According to DFT-r2SCAN, MnFeSi2 in P21 has a unit cell dimension a of 4.485 angstrom, a b-axis lattice constant of 4.500 angstrom and a unit-cell parameter c of 4.499 angstrom.

At the DFT-HSE06 level, a neutral V_{Se} center in palladium bismuth selenide PdBiSe in #156 (27-atom supercell, referenced to the pure elements) (remark: doubtful: it includes the strain energy of another functional's geometry) shows a ΔE_f of 1.26 eV.